Formula & Space group & Case & Functional & Remark & Result \\
\hline
ZnMo2O7 & P21 & Co on Zn's site & r2SCAN with HSE06 band edges & - & charge-state transition level (2+/3+) referenced to the VBM 0.09 eV \\
rock salt CdO & - & Cd-site Ni & HSE06 & further charges may be stable & charge-state transition level (+/2+) referenced to the VBM 0.41 eV; charge-state transition level (+/2+) under the CBM 0.49 eV \\
AlN (aluminum nitride) & Fm3̄m & antisite Al on the N sublattice & r2SCAN with HSE06 band edges & further charges may be stable & charge-state transition level (3+/4+) referenced to the VBM 2.33 eV; charge-state transition level (3+/4+) under the CBM 3.73 eV; charge-state transition level (2+/3+) referenced to the VBM 2.79 eV; charge-state transition level (2+/3+) under the CBM 3.27 eV; charge-state transition level (+/2+) referenced to the VBM 2.98 eV; charge-state transition level (+/2+) under the CBM 3.08 eV \\
cristobalite-type BAsO₄ & - & interstitial O & HSE06 & - & charge-state transition level (+/2+) referenced to the VBM 0.72 eV; charge-state transition level (+/2+) under the CBM 6.14 eV; charge-state transition level (0/+) referenced to the VBM 2.14 eV; charge-state transition level (0/+) under the CBM 4.72 eV; charge-state transition level (-/0) referenced to the VBM 4.02 eV; charge-state transition level (-/0) under the CBM 2.84 eV \\